{"formula": "a-InGaZnO4 at a low density of 5.24 g/cm³", "case": "O atom (neighbours Zn at 1.84 Å (which has 3 O), Ga at 1.85 Å (4 O), Zn at 1.89 Å (3 O); 2.8 Å from the defect) at an O vacancy (charge +2; the missing O was bonded to 1 In and 3 Zn; nearest metals In at 2.2 Å, Zn at 2.3 Å, Zn at 2.4 Å, Zn at 2.5 Å and Ga at 3.6 Å), spectral broadening 1 eV, measured ZnO peak used as the energy calibration standard", "xc": "LAK with a full core hole on r2SCAN geometries", "remark": "not checked against measurements; a learned potential made the glass; includes a lasting rearrangement of the glass", "peak cross-section of the O K-edge absorption (1st of 3 peaks) [Mb]": 1.00, "peak cross-section of the O K-edge absorption (2nd of 3 peaks) [Mb]": 0.66, "peak cross-section of the O K-edge absorption (3rd of 3 peaks) [Mb]": 0.49}
{"formula": "amorphous mixed oxide of indium, gallium and zinc in the atomic proportions 2:1:3", "case": "O atom (neighbours Ga at 1.81 Å (which has 4 O), Zn at 2.01 Å (4 O), Zn at 2.09 Å (4 O), Zn at 2.13 Å (5 O)), melt-quench model no. 5, without defects, 1 eV smearing, energy calibration from the experimental ZnO peak position", "xc": "LAK with a full core hole on r2SCAN geometries", "remark": "not checked against measurements; a learned potential made the glass", "peak cross-section of the O K-edge absorption (1st of 3 peaks) [Mb]": 0.90, "peak cross-section of the O K-edge absorption (2nd of 3 peaks) [Mb]": 0.92, "peak cross-section of the O K-edge absorption (3rd of 3 peaks) [Mb]": 0.92}
{"formula": "amorphous Ga-Zn oxide (Ga:Zn = 2:1)", "case": "O atom (of a hydroxyl; neighbours Ga at 1.89 Å (which has 4 O), Zn at 2.15 Å (4 O), Zn at 2.15 Å (5 O); H at 0.977 Å; 0.98 Å from the defect) at interstitial H (charge +1; as a hydroxyl; nearest metals Ga at 2.3 Å, Zn at 2.6 Å, Zn at 2.6 Å, Ga at 3.1 Å and Zn at 3.1 Å), 1 eV broadening, energy scale calibrated to ZnO's measured peak", "xc": "LAK with a full core hole on r2SCAN geometries", "remark": "not checked against measurements; a learned potential made the glass", "peak cross-section of the O K-edge absorption (1st of 2 peaks) [Mb]": 1.56, "peak cross-section of the O K-edge absorption (2nd of 2 peaks) [Mb]": 0.37}
{"formula": "amorphous Ga-Zn oxide (Ga:Zn = 1:1)", "case": "O atom (neighbours Ga at 1.80 Å (which has 4 O), Zn at 1.91 Å (4 O), Zn at 1.91 Å (4 O); 3.32 Å from the defect) at an O vacancy (charge +2; the missing O was bonded to 1 Ga and 2 Zn; nearest metals Zn at 2.5 Å, Zn at 2.5 Å, Ga at 2.8 Å, Ga at 3.1 Å and Ga at 3.4 Å), 1 eV broadening, energy scale calibrated to ZnO's measured peak", "xc": "r2SCAN with a full core hole", "remark": "not checked against measurements; a learned potential made the glass; includes a lasting rearrangement of the glass", "peak cross-section of the O K-edge absorption (1st of 3 peaks) [Mb]": 1.18, "peak cross-section of the O K-edge absorption (2nd of 3 peaks) [Mb]": 0.84, "peak cross-section of the O K-edge absorption (3rd of 3 peaks) [Mb]": 0.40}
{"formula": "non-crystalline In-Ga oxide of metal composition In:Ga = 2:1", "case": "O atom (neighbours In at 2.16 Å (which has 5 O), In at 2.21 Å (6 O), In at 2.22 Å (6 O), In at 2.31 Å (5 O)), melt-quench model no. 3, without defects, 1 eV smearing, energy calibration from the experimental ZnO peak position", "xc": "LAK with a full core hole on r2SCAN geometries", "remark": "not checked against measurements; a learned potential made the glass", "peak cross-section of the O K-edge absorption (1st of 3 peaks) [Mb]": 1.44, "peak cross-section of the O K-edge absorption (2nd of 3 peaks) [Mb]": 0.67, "peak cross-section of the O K-edge absorption (3rd of 3 peaks) [Mb]": 0.33}
{"formula": "amorphous mixed oxide of indium, gallium and zinc in the atomic proportions 3:2:1", "case": "O atom (neighbours Ga at 1.80 Å (which has 4 O), Ga at 1.88 Å (5 O), Ga at 1.96 Å (6 O)), melt-quench model no. 2, without defects, 1 eV smearing, energy calibration from the experimental ZnO peak position", "xc": "r2SCAN with half a core hole", "remark": "not checked against measurements; a learned potential made the glass", "peak cross-section of the O K-edge absorption (1st of 4 peaks) [Mb]": 1.05, "peak cross-section of the O K-edge absorption (2nd of 4 peaks) [Mb]": 1.41, "peak cross-section of the O K-edge absorption (3rd of 4 peaks) [Mb]": 0.78, "peak cross-section of the O K-edge absorption (4th of 4 peaks) [Mb]": 0.50}
{"formula": "non-crystalline In-Zn oxide of metal composition In:Zn = 1:2", "case": "O atom (neighbours Zn at 1.93 Å (which has 4 O), Zn at 1.98 Å (4 O), In at 2.02 Å (5 O), Zn at 2.18 Å (5 O)), melt-quench model no. 5, without defects, 1 eV smearing, energy calibration from the experimental ZnO peak position", "xc": "r2SCAN with half a core hole", "remark": "not checked against measurements; a learned potential made the glass", "peak cross-section of the O K-edge absorption (1st of 4 peaks) [Mb]": 0.91, "peak cross-section of the O K-edge absorption (2nd of 4 peaks) [Mb]": 0.93, "peak cross-section of the O K-edge absorption (3rd of 4 peaks) [Mb]": 0.84, "peak cross-section of the O K-edge absorption (4th of 4 peaks) [Mb]": 0.45}
{"formula": "non-crystalline In-Zn oxide of metal composition In:Zn = 1:5", "case": "O atom (neighbours Zn at 1.93 Å (which has 4 O), Zn at 2.04 Å (4 O), Zn at 2.07 Å (4 O), In at 2.18 Å (5 O)), melt-quench model no. 3, without defects, 1 eV smearing, energy calibration from the experimental ZnO peak position", "xc": "LAK with a full core hole on r2SCAN geometries", "remark": "not checked against measurements; a learned potential made the glass", "peak cross-section of the O K-edge absorption (1st of 5 peaks) [Mb]": 0.84, "peak cross-section of the O K-edge absorption (2nd of 5 peaks) [Mb]": 0.77, "peak cross-section of the O K-edge absorption (3rd of 5 peaks) [Mb]": 0.55, "peak cross-section of the O K-edge absorption (4th of 5 peaks) [Mb]": 0.51, "peak cross-section of the O K-edge absorption (5th of 5 peaks) [Mb]": 0.39}
{"formula": "amorphous mixed oxide of indium, gallium and zinc in the atomic proportions 1:3:2", "case": "O atom (neighbours Ga at 1.82 Å (which has 4 O), Ga at 1.88 Å (4 O), Zn at 1.96 Å (3 O); 2.97 Å from the defect) at an O vacancy (charge 0; the missing O was bonded to 1 In and 2 Zn; nearest metals Zn at 1.8 Å, In at 1.8 Å, Zn at 1.8 Å, In at 3.4 Å and In at 3.4 Å), spectral broadening 1 eV, measured ZnO peak used as the energy calibration standard", "xc": "LAK with a full core hole on r2SCAN geometries", "remark": "not checked against measurements; a learned potential made the glass", "peak cross-section of the O K-edge absorption (1st of 2 peaks) [Mb]": 1.02, "peak cross-section of the O K-edge absorption (2nd of 2 peaks) [Mb]": 0.96}
{"formula": "amorphous mixed oxide of indium, gallium and zinc in the atomic proportions 2:3:1", "case": "O atom (neighbours Zn at 2.00 Å (which has 4 O), Ga at 2.05 Å (5 O), In at 2.15 Å (6 O), In at 2.32 Å (6 O)), melt-quench model no. 2, without defects, 1 eV smearing, energy calibration from the experimental ZnO peak position", "xc": "r2SCAN with half a core hole", "remark": "not checked against measurements; a learned potential made the glass", "peak cross-section of the O K-edge absorption (1st of 3 peaks) [Mb]": 1.61, "peak cross-section of the O K-edge absorption (2nd of 3 peaks) [Mb]": 0.79, "peak cross-section of the O K-edge absorption (3rd of 3 peaks) [Mb]": 0.50}
{"formula": "amorphous In-Ga-Zn oxide (In:Ga:Zn = 1:4:1)", "case": "O atom (neighbours Ga at 1.83 Å (which has 4 O), Zn at 1.88 Å (4 O), In at 2.15 Å (6 O)), defect-free, quenched sample 8, 1 eV broadening, energy scale calibrated to ZnO's measured peak", "xc": "r2SCAN with a full core hole", "remark": "not checked against measurements; a learned potential made the glass", "peak cross-section of the O K-edge absorption (1st of 4 peaks) [Mb]": 1.08, "peak cross-section of the O K-edge absorption (2nd of 4 peaks) [Mb]": 0.96, "peak cross-section of the O K-edge absorption (3rd of 4 peaks) [Mb]": 0.99, "peak cross-section of the O K-edge absorption (4th of 4 peaks) [Mb]": 0.40}
{"formula": "amorphous In-Zn oxide (In:Zn = 5:1)", "case": "O atom (neighbours In at 2.05 Å (which has 5 O), In at 2.08 Å (5 O), In at 2.09 Å (5 O)), defect-free, quenched sample 4, 1 eV broadening, energy scale calibrated to ZnO's measured peak", "xc": "LAK with a full core hole on r2SCAN geometries", "remark": "not checked against measurements; a learned potential made the glass", "peak cross-section of the O K-edge absorption (1st of 2 peaks) [Mb]": 0.92, "peak cross-section of the O K-edge absorption (2nd of 2 peaks) [Mb]": 0.88}
{"formula": "amorphous mixed oxide of indium, gallium and zinc in the atomic proportions 2:1:1", "case": "O atom (of a hydroxyl; neighbours Ga at 1.98 Å (which has 4 O), Zn at 2.26 Å (5 O), In at 2.28 Å (6 O); H at 1.016 Å; 1.02 Å from the defect) at interstitial H (charge +1; as a hydroxyl; nearest metals Ga at 2.3 Å, Zn at 2.5 Å, In at 2.7 Å, Ga at 2.7 Å and Zn at 2.8 Å), spectral broadening 1 eV, measured ZnO peak used as the energy calibration standard", "xc": "r2SCAN with a full core hole", "remark": "not checked against measurements; a learned potential made the glass", "peak cross-section of the O K-edge absorption (1st of 3 peaks) [Mb]": 1.06, "peak cross-section of the O K-edge absorption (2nd of 3 peaks) [Mb]": 1.53, "peak cross-section of the O K-edge absorption (3rd of 3 peaks) [Mb]": 0.40}